DFT results

With r²SCAN+rVV10, we obtain for a surface Zn atom (bonded to 4 O; 1.6 Å below the adsorbate-free surface's top heavy atom) beside reacted Ta(NMe2)5 (split into C8H24N4Ta (on Ga and O) and C2H6N (on Ga)) on bare amorphous InGaZnO4 substrate (surface coverage 0.86 nm⁻²) (remark: one small patch, and a learned potential made the glass; other products may be lower) a smallest bond length d(Zn–O) of 1.92 Å and a maximum bond distance r_max(Zn–O) of 2.05 Å.
With a collision-limit estimate on r²SCAN-D4//PBE0-D3(BJ) with Lindemann falloff, we obtain for the gas-phase reaction Mo(CH2CHCH2)Cp(CO)2 → Mo(CH2CHCH2)Cp(CO) + CO (remark: not checked against measurements; a ground state's spin is unsure) a log10(k_max / s⁻¹) at 300 °C in 100 Pa N2, with k_max an upper bound on the rate constant of -2.4.